[DFT-PBEsol] NiSi2 in Fm-3m, Fe substituting for Ni, 1 in 16 (remark: doubtful): substitution energy = -0.80 eV
[r²SCAN+D3(BJ)-ATM] TaTiCN in R3m, No. 160, Nb_{Ta}, substituted fraction x = 1/7: substitution energy = 0.05 eV
[DFT (LDA)] AsI3, Cd substituting for As in a sheet, 1 in 8 (remark: doubtful: it includes the strain energy of another functional's geometry): substitution energy = -0.03 eV
[SevenNet-0 (machine-learned potential)] Si4Ge3C in P-43m, No. 215, Mg_{Si}, substituted fraction x = 1/16: substitution energy = 0.10 eV